Simulation summary

r²SCAN gives HfAg2GeO5 (Pna21) a volume per atom of 13.3 Å³/atom.